First-principles data

Crystal; Functional; Interface dipole [eV]
Im-3m Fe (110)/F-43m NbFeSb (110) junction; r2SCAN+rVV10; 0.58
ZrSeS on PdSe2; r2SCAN+rVV10; 0.086
Bi2Se3 on PbI2; r2SCAN+rVV10; 0.087
Bi2Te2Se/MgPSe3 bilayer; r2SCAN+rVV10; 0.056
P-31m Ta2N (10-10)/P3_121 GaPO4 (10-10) junction; r2SCAN+rVV10; 0.30
Fd-3m Mg2GeO4 (110)/F-43m TiNiSn (110) junction; r2SCAN+rVV10; -0.05
P2_1/c XeF4 (10-2)/Cc BiScO3 (010) junction; r2SCAN+rVV10; 2.23
Fm-3m HfB12 (111)/P-3m1 Mg3Sb2 (0001) junction; r2SCAN+rVV10; 2.10
I-42d AgInS2 (101)/I-42d ZnSnAs2 (101) junction, lattice match 2; r2SCAN+rVV10; 0.79
R3m BaTiO3 (11-20)/Cm AlGa3N4 (010) [wurtzite (11-20)] junction; r2SCAN+rVV10; -1.19
PtSTe/SnS bilayer; r2SCAN+rVV10; 0.009
F-43m GaSb (110)/Pnma LaYO3 (001) junction; r2SCAN+rVV10; 1.32
I4_1md NbAs (001)/Pnnm RuSb2 (101) junction; r2SCAN+rVV10; -0.05
Im-3m Mo (110)/Im-3 IrSb3 (110) junction; r2SCAN+rVV10; 0.16
P2_1/m PbTi3O7 (001)/Cmcm AgCuS (001) junction; r2SCAN+rVV10; 0.17
P6_3/mmc Ti2GaN (10-11)/Cm B4C (010) junction; r2SCAN+rVV10; -1.04
Fm-3m TaN(100) on R3c LiNbO3(11-20); r2SCAN+rVV10; -0.82
I4_1md NbP (001)/P-4m2 AlGaAs2 (100) [zincblende (110)] junction; r2SCAN+rVV10; -0.17
InSe on PbBi2Te4; r2SCAN+rVV10; 0.018
I4_1md NbP (001)/I4/mmm K2HgO2 (001) junction; r2SCAN+rVV10; 1.73
F-43m BAs (111)B/P-31m InSiTe3 (0001) junction; r2SCAN+rVV10; 0.43
I4_1md NbAs (001)/P-3m1 Hf2N2S (01-11) junction; r2SCAN+rVV10; 0.55
Fm-3m ThN (111)/P3_221 SiO2 (10-10) junction; r2SCAN+rVV10; 0.26
Pa-3 SrN2O6(111) on R3m Sb2TeSe2(0001); r2SCAN+rVV10; 0.46